We ran rev-vdW-DF2 on cubic Au₂S (space group Pn-3m) and found that its net magnetization is 0.00 μ_B/atom.

We ran r²SCAN on triclinic MnSn₃ (space group P-1) (remark: the magnetic order is undecided) and found that its net magnetization is 0.00 μ_B/atom.